When the Ru(10-11) GB with O_Ru at the expanded site is calculated with PET-MAD (a learned potential), the average segregation energy per defect is -0.395 eV, the EGB is -0.0811 J/m² and the excess volume is 0.991 Å.